First-principles data

compound, theory, remark, result
*MoOI2 → *MoI2 + *O over Mo(321), rev-vdW-DF2, "the barrier may be far too high, as the path may not begin at the reactant's lowest pose", breaking Mo-O bond distance at the TS 2.61 Å; magnitude of the TS imaginary frequency with the slab atoms held fixed 128 1/cm; net adsorbate charge at the transition state from Bader analysis -1.56 e; zero-point energy contribution to the forward activation barrier -0.02 eV
"*MoO2 → *MoO + *O on t-MoSi2(112) (tetragonal phase, Si-terminated)", rev-vdW-DF2, a much lower path may exist, breaking Mo-O bond distance at the TS 2.21 Å; magnitude of the TS imaginary frequency with the slab atoms held fixed 101 1/cm; net adsorbate charge at the transition state from Bader analysis -2.03 e; zero-point energy contribution to the forward activation barrier -0.02 eV
dissociation of adsorbed MoO2Cl into MoOCl* and O* on Si-terminated Mo5Si3(110), rev-vdW-DF2, the saddle has no imaginary mode on a rigid slab, breaking Mo-O bond distance at the TS 2.73 Å; net adsorbate charge at the transition state from Bader analysis -1.60 e; zero-point energy contribution to the forward activation barrier -0.04 eV
transfer of one oxygen atom from adsorbed MoO2Cl to the Mo/N-terminated β-Mo2N(001) surface to leave adsorbed MoOCl, rev-vdW-DF2, -, breaking Mo-O bond distance at the TS 3.24 Å; magnitude of the TS imaginary frequency with the slab atoms held fixed 36 1/cm; net adsorbate charge at the transition state from Bader analysis -1.55 e; zero-point energy contribution to the forward activation barrier -0.03 eV